DFT results

the loss of one H atom from adsorbed Ti(NH)F to the N/Ti-terminated TiN(100) surface, leaving TiNF* and H* was studied in harmonic transition-state theory on RPBE//rev-vdW-DF2 (remark: the barrier may be too low, as DFT didn't follow the whole path), where its log10 of the rate constant of the forward reaction in s⁻¹ at 200 °C equals 2.7, its log10 of the rate constant of the forward reaction in s⁻¹ at 300 °C equals 4.5, its log10 of the rate constant of the forward reaction in s⁻¹ at 400 °C equals 5.7 and its log10 of the backward rate constant in site⁻¹ s⁻¹ at 300 °C and unit coverages equals 12.1. Within harmonic transition-state theory on optB88-vdW//rev-vdW-DF2, the dissociation step *BHN(CH₃)₂ → *N(CH₃)₂ + *BH on the (111) facet of Mo (remark: the same calculation in rev-vdW-DF2 missed its lab check on barriers) is found to have a log10 of the rate constant of the forward reaction in s⁻¹ at 200 °C of 6.2, a log10 of the rate constant of the forward reaction in s⁻¹ at 300 °C of 7.4, a log10 of the rate constant of the forward reaction in s⁻¹ at 400 °C of 8.3 and a log10 of the backward rate constant in site⁻¹ s⁻¹ at 300 °C and unit coverages of 5.9. Within harmonic transition-state theory on rev-vdW-DF2, AlH₂(N(CH₃)₃)* decomposition to AlH₂* and N(CH₃)₃* over W(110) (remark: this method missed its lab check on barriers) is found to have a log10 of the rate constant of the forward reaction in s⁻¹ at 200 °C of 2.0, a log10 of the rate constant of the forward reaction in s⁻¹ at 300 °C of 4.0, a log10 of the rate constant of the forward reaction in s⁻¹ at 400 °C of 5.5 and a log10 of the backward rate constant in site⁻¹ s⁻¹ at 300 °C and unit coverages of 7.3. SiHF₃* ⟶ SiHF₂* + F* at the Si-terminated (011) facet of IrSi (lattice constants b < a < c) was studied in harmonic transition-state theory on r2SCAN+rVV10//rev-vdW-DF2 (remark: the same calculation in rev-vdW-DF2 missed its lab check on barriers; the path may rise further; only an estimate, as no saddle converged; further bonds break past the saddle), where its log10 of the rate constant of the forward reaction in s⁻¹ at 200 °C equals 11.4, its log10 of the rate constant of the forward reaction in s⁻¹ at 300 °C equals 11.4, its log10 of the rate constant of the forward reaction in s⁻¹ at 400 °C equals 11.5, its log10 of the backward rate constant in site⁻¹ s⁻¹ at 300 °C and unit coverages equals -2.9 and its log10 of the reaction probability per incident gas molecule at 300 °C equals -1.2. Within harmonic transition-state theory on rev-vdW-DF2, the CH₃NHCH₂* → CH₃NHCH* + H* step on the Si-terminated RhSi(011) slab (MnP prototype, axes b < a < c) (remark: this method missed its lab check on barriers) is found to have a log10 of the rate constant of the forward reaction in s⁻¹ at 200 °C of 7.5, a log10 of the rate constant of the forward reaction in s⁻¹ at 300 °C of 8.6, a log10 of the rate constant of the forward reaction in s⁻¹ at 400 °C of 9.4 and a log10 of the backward rate constant in site⁻¹ s⁻¹ at 300 °C and unit coverages of 9.7. Within harmonic transition-state theory on r2SCAN+rVV10//rev-vdW-DF2, the dissociation of adsorbed SiCl₂F₂ into adsorbed SiClF₂ and adsorbed Cl on the Si-terminated (021) surface of C49-TiSi₂ (indexed with a < c < b) (remark: the same calculation in rev-vdW-DF2 missed its lab check on barriers; the saddle is mainly another motion than the bond's breaking) is found to have a log10 of the rate constant of the forward reaction in s⁻¹ at 200 °C of 6.4, a log10 of the rate constant of the forward reaction in s⁻¹ at 300 °C of 7.3, a log10 of the rate constant of the forward reaction in s⁻¹ at 400 °C of 8.0, a log10 of the backward rate constant in site⁻¹ s⁻¹ at 300 °C and unit coverages of -2.8 and a log10 of the reaction probability per incident gas molecule at 300 °C of -6.4. Within harmonic transition-state theory on RPBE//rev-vdW-DF2, the reaction CHNH* → CH* + NH* on Co(0001) (remark: the saddle has no imaginary mode on a rigid slab) is found to have a log10 of the rate constant of the forward reaction in s⁻¹ at 200 °C of 4.3, a log10 of the rate constant of the forward reaction in s⁻¹ at 300 °C of 5.9, a log10 of the rate constant of the forward reaction in s⁻¹ at 400 °C of 6.9 and a log10 of the backward rate constant in site⁻¹ s⁻¹ at 300 °C and unit coverages of 2.4. the surface dissociation step C₂H₆(ad) → 2 CH₃(ad) on ruthenium(101̄1) was studied in harmonic transition-state theory on optB88-vdW//rev-vdW-DF2 (remark: the same calculation in rev-vdW-DF2 missed its lab check on barriers; only an estimate, as no saddle converged), where its log10 of the rate constant of the forward reaction in s⁻¹ at 200 °C equals -5.0, its log10 of the rate constant of the forward reaction in s⁻¹ at 300 °C equals -1.8, its log10 of the rate constant of the forward reaction in s⁻¹ at 400 °C equals 0.4, its log10 of the backward rate constant in site⁻¹ s⁻¹ at 300 °C and unit coverages equals -6.4 and its log10 of the reaction probability per incident gas molecule at 300 °C equals -13.0. Within harmonic transition-state theory on r2SCAN+rVV10//rev-vdW-DF2, the Al–CH₃ scission step Al[MeC(NMe)2](CH₃)* → Al[MeC(NMe)2]* + CH₃* on IrAl(110) (Al/Ir-terminated) (Me-amd: N,N'-dimethylacetamidinate) (remark: the same calculation in rev-vdW-DF2 missed its lab check on barriers) is found to have a log10 of the rate constant of the forward reaction in s⁻¹ at 200 °C of 9.1, a log10 of the rate constant of the forward reaction in s⁻¹ at 300 °C of 9.9, a log10 of the rate constant of the forward reaction in s⁻¹ at 400 °C of 10.4 and a log10 of the backward rate constant in site⁻¹ s⁻¹ at 300 °C and unit coverages of 6.4. the reaction Si2H6* → SiH3SiH2* + H* on Si-terminated tetragonal MoSi2(112) precovered with 16.9 Si per nm² (1.24 nm² cell) was studied in harmonic transition-state theory on r2SCAN+rVV10//rev-vdW-DF2 (remark: the same calculation in rev-vdW-DF2 missed its lab check on clean surfaces' barriers; the surface itself rearranges; the layer rearranges into a lower form than its reference; the layer has a lower arrangement that the search missed; counts from the reactant's rearranged layer), where its log10 of the rate constant of the forward reaction in s⁻¹ at 200 °C equals 8.3, its log10 of the rate constant of the forward reaction in s⁻¹ at 300 °C equals 9.0, its log10 of the rate constant of the forward reaction in s⁻¹ at 400 °C equals 9.4 and its log10 of the backward rate constant in site⁻¹ s⁻¹ at 300 °C and unit coverages equals -3.6. the bond scission of adsorbed CH₃CO that gives CH₃C* and O* on rhodium (111) was studied in harmonic transition-state theory on optB88-vdW//rev-vdW-DF2 (remark: the same calculation in rev-vdW-DF2 missed its lab check on barriers), where its log10 of the rate constant of the forward reaction in s⁻¹ at 200 °C equals -1.6, its log10 of the rate constant of the forward reaction in s⁻¹ at 300 °C equals 0.8, its log10 of the rate constant of the forward reaction in s⁻¹ at 400 °C equals 2.6 and its log10 of the backward rate constant in site⁻¹ s⁻¹ at 300 °C and unit coverages equals -1.5. Within harmonic transition-state theory on rev-vdW-DF2, the dissociation of SiH₂I₂* into SiHI₂* and H* on the Si-terminated CoSi₂(111) surface precovered with 16.1 Si atoms/nm² (1.12 nm² cell) (remark: this method missed its lab check on clean surfaces' barriers) is found to have a log10 of the rate constant of the forward reaction in s⁻¹ at 200 °C of 8.3, a log10 of the rate constant of the forward reaction in s⁻¹ at 300 °C of 9.1, a log10 of the rate constant of the forward reaction in s⁻¹ at 400 °C of 9.6, a log10 of the backward rate constant in site⁻¹ s⁻¹ at 300 °C and unit coverages of 1.9 and a log10 of the reaction probability per incident gas molecule at 300 °C of -3.5. Within harmonic transition-state theory on RPBE//rev-vdW-DF2, the reaction chain-C6* → CCCCC* + C* on Ru/Si-terminated CsCl-type RuSi(110) (chain-C6: a chain of bare carbon atoms) (remark: the surface itself rearranges; a much lower path may exist) is found to have a log10 of the rate constant of the forward reaction in s⁻¹ at 200 °C of -8.6, a log10 of the rate constant of the forward reaction in s⁻¹ at 300 °C of -4.8, a log10 of the rate constant of the forward reaction in s⁻¹ at 400 °C of -2.2 and a log10 of the backward rate constant in site⁻¹ s⁻¹ at 300 °C and unit coverages of 2.3. the reaction TiCpCl2* → TiCl2* + (Cp)* on Al-terminated Al3Ti(110) was studied in harmonic transition-state theory on optB88-vdW//rev-vdW-DF2 (remark: the same calculation in rev-vdW-DF2 missed its lab check on barriers; DFT didn't follow the whole path; an earlier saddle may be higher), where its log10 of the rate constant of the forward reaction in s⁻¹ at 200 °C equals 0.1, its log10 of the rate constant of the forward reaction in s⁻¹ at 300 °C equals 2.6, its log10 of the rate constant of the forward reaction in s⁻¹ at 400 °C equals 4.3 and its log10 of the backward rate constant in site⁻¹ s⁻¹ at 300 °C and unit coverages equals 7.7. the loss of one H atom from adsorbed CH₂NC(CH₃)NCH to the Al/Co-terminated CoAl(110) surface, leaving CHNC(CH₃)NCH* and H* was studied in harmonic transition-state theory on rev-vdW-DF2 (remark: this method missed its lab check on barriers), where its log10 of the rate constant of the forward reaction in s⁻¹ at 200 °C equals 11.4, its log10 of the rate constant of the forward reaction in s⁻¹ at 300 °C equals 11.7, its log10 of the rate constant of the forward reaction in s⁻¹ at 400 °C equals 12.0 and its log10 of the backward rate constant in site⁻¹ s⁻¹ at 300 °C and unit coverages equals 7.3. the dissociation of Mo(NH)Cl₃* into MoCl₃* and NH* on Mo/N-terminated β-Mo₂N(001) was studied in harmonic transition-state theory on r2SCAN+rVV10//rev-vdW-DF2 (remark: the same calculation in rev-vdW-DF2 missed its lab check on barriers; the program warned about an electronic state; a much lower path may exist), where its log10 of the rate constant of the forward reaction in s⁻¹ at 200 °C equals -1.6, its log10 of the rate constant of the forward reaction in s⁻¹ at 300 °C equals 0.9 and its log10 of the rate constant of the forward reaction in s⁻¹ at 400 °C equals 2.7. Within harmonic transition-state theory on RPBE//rev-vdW-DF2, the loss of one H atom from adsorbed SiH₂ to the Co/Si-terminated CoSi(100) surface, leaving SiH* and H* is found to have a log10 of the rate constant of the forward reaction in s⁻¹ at 200 °C of 11.3, a log10 of the rate constant of the forward reaction in s⁻¹ at 300 °C of 11.7, a log10 of the rate constant of the forward reaction in s⁻¹ at 400 °C of 11.9 and a log10 of the backward rate constant in site⁻¹ s⁻¹ at 300 °C and unit coverages of 12.8. Within harmonic transition-state theory on rev-vdW-DF2, the surface reaction cyclo[CCCHCHCH]* → CCHCHCHC* on an Al₃Ta(110) surface terminated by Al (remark: this method missed its lab check on barriers) is found to have a log10 of the rate constant of the forward reaction in s⁻¹ at 200 °C of 5.2, a log10 of the rate constant of the forward reaction in s⁻¹ at 300 °C of 6.6, a log10 of the rate constant of the forward reaction in s⁻¹ at 400 °C of 7.6 and a log10(k_rev/s⁻¹) at 300 °C of 9.4. Within harmonic transition-state theory on r2SCAN+rVV10//rev-vdW-DF2, I transfer from adsorbed SiHI to the Ni/Si-terminated NiSi(010) surface (unit cell with b < a < c) to give SiH* and I* (remark: the same calculation in rev-vdW-DF2 missed its lab check on barriers) is found to have a log10 of the rate constant of the forward reaction in s⁻¹ at 200 °C of 10.2, a log10 of the rate constant of the forward reaction in s⁻¹ at 300 °C of 10.7, a log10 of the rate constant of the forward reaction in s⁻¹ at 400 °C of 11.0 and a log10 of the backward rate constant in site⁻¹ s⁻¹ at 300 °C and unit coverages of 7.5. the elementary step Ir(acac)2* + H* → Ir(acac)* + acacH* over Ir(211) (Hacac: acetylacetone (enol), acac: acetylacetonate) was studied in harmonic transition-state theory on RPBE//rev-vdW-DF2 (remark: the path may rise further; a lower path, on which other bonds change too, may exist; the barrier may be far too high, as the path may not begin at the reactant's lowest pose; only an estimate, as no saddle converged), where its log₁₀(k1/s⁻¹), forward step, per site with θ = 1 for each adsorbed reactant, T = 200 °C equals -13.6, its log₁₀(k1/s⁻¹), forward step, per site with θ = 1 for each adsorbed reactant, T = 300 °C equals -9.1, its log₁₀(k1/s⁻¹), forward step, per site with θ = 1 for each adsorbed reactant, T = 400 °C equals -5.9 and its log10 of the backward rate constant in site⁻¹ s⁻¹ at 300 °C and unit coverages equals -9.0. Within harmonic transition-state theory on r2SCAN+rVV10//rev-vdW-DF2, the reaction SiH* → H* + Si* on Ni(111) (remark: the same calculation in rev-vdW-DF2 missed its lab check on barriers; the saddle is mainly another motion than the bond's breaking) is found to have a log10 of the rate constant of the forward reaction in s⁻¹ at 200 °C of 7.1, a log10 of the rate constant of the forward reaction in s⁻¹ at 300 °C of 8.2, a log10 of the rate constant of the forward reaction in s⁻¹ at 400 °C of 9.0 and a log10 of the backward rate constant in site⁻¹ s⁻¹ at 300 °C and unit coverages of 7.0. the surface step CHCHCHO* + O* → CHCHCO* + OH* on the (111) face of copper was studied in harmonic transition-state theory on rev-vdW-DF2 (remark: this method missed its lab check on barriers), where its log₁₀(k1/s⁻¹), forward step, per site with θ = 1 for each adsorbed reactant, T = 200 °C equals 1.8, its log₁₀(k1/s⁻¹), forward step, per site with θ = 1 for each adsorbed reactant, T = 300 °C equals 3.8, its log₁₀(k1/s⁻¹), forward step, per site with θ = 1 for each adsorbed reactant, T = 400 °C equals 5.1 and its log10 of the backward rate constant in site⁻¹ s⁻¹ at 300 °C and unit coverages equals 2.1. Within harmonic transition-state theory on optB88-vdW//rev-vdW-DF2, the reaction CNH2* → CNH* + H* on Si-terminated tetragonal WSi2(112) (remark: the same calculation in rev-vdW-DF2 missed its lab check on barriers; the surface itself rearranges) is found to have a log10 of the rate constant of the forward reaction in s⁻¹ at 200 °C of 3.6, a log10 of the rate constant of the forward reaction in s⁻¹ at 300 °C of 5.2, a log10 of the rate constant of the forward reaction in s⁻¹ at 400 °C of 6.4 and a log10 of the backward rate constant in site⁻¹ s⁻¹ at 300 °C and unit coverages of 2.8. the formation of SiH₃SiH₂* and HF* from Si₂H₆* and F* on the Si-terminated (011) facet of PtSi (unit cell with b < a < c) was studied in harmonic transition-state theory on r2SCAN+rVV10//rev-vdW-DF2 (remark: the same calculation in rev-vdW-DF2 missed its lab check on barriers; only an estimate, as no saddle converged), where its log₁₀(k1/s⁻¹), forward step, per site with θ = 1 for each adsorbed reactant, T = 200 °C equals 1.4, its log₁₀(k1/s⁻¹), forward step, per site with θ = 1 for each adsorbed reactant, T = 300 °C equals 3.2, its log₁₀(k1/s⁻¹), forward step, per site with θ = 1 for each adsorbed reactant, T = 400 °C equals 4.5 and its log10 of the backward rate constant in site⁻¹ s⁻¹ at 300 °C and unit coverages equals 10.9.